{"formula": "C15H9BrN2O", "sg": "P-1, no. 2", "xc": "r2SCAN+rVV10", "calculated E_g [eV]": 2.2}